Calculations on Al3 B20 Hf7 (P6/mmm) with r2SCAN yield a net magnetic moment of 0.00 μB per atom.
Calculations on Mo2 N8 Re4 V3 (P-6m2) with r2SCAN yield a net magnetic moment of 0.00 μB per atom.
Calculations on perovskite BaZrS3 (Pnma) with r2SCAN+rVV10 yield a net magnetic moment of 0.00 μB per atom.
With r2SCAN, we obtain for ScHf2Tl2N2 (P-3m1) a net magnetic moment of 0.00 μB per atom.
With r2SCAN, we obtain for MnTi7O16 (P21/m) a net magnetic moment of 0.00 μB per atom.
With r2SCAN, we obtain for Ag1 Ba1 O2 (Pnma) a net magnetic moment of 0.00 μB per atom.
With r2SCAN+rVV10, we obtain for SmSI-type hafnium chloronitride a net magnetic moment of 0.00 μB per atom.
With r2SCAN+U, we obtain for Cu16 Gd7 O32 Ta1 (P1) a net magnetic moment of 0.00 μB per atom.
Calculations on Ag1 F2 Na1 (R-3m) with r2SCAN yield a net magnetic moment of 0.00 μB per atom.
With r2SCAN+rVV10, we obtain for nitratine (nitrate of soda) (R-3c) a net magnetic moment of 0.00 μB per atom.
With r2SCAN+rVV10, we obtain for sodium metagallate (Pnma) a net magnetic moment of 0.00 μB per atom.
With r2SCAN, we obtain for double perovskite Sr2InTaO6 a net magnetic moment of 0.00 μB per atom.